Simulation summary

- LaPdGe₂Si (#107): MACE-MPA-0 (machine-learned potential) cell volume per atom 20.0 Å^3/atom
- BaAsF (#63): HSE cell volume per atom 24.3 Å^3/atom
- ScIn₂GaN₄ (#12): GGA-PBEsol cell volume per atom 11.5 Å^3/atom
- delafossite PdCoO₂ (#166): vdW-DF2 cell volume per atom 11.4 Å^3/atom